Computed values

| Formula | Functional | Remark | Computed Eg (Tauc) [eV] | n(633 nm) |
|---|---|---|---|---|
| non-crystalline Sn25.2Al9.8O65 | r²SCAN with HSE06's shift | a learned potential made the glass | 2.68 | 1.979 |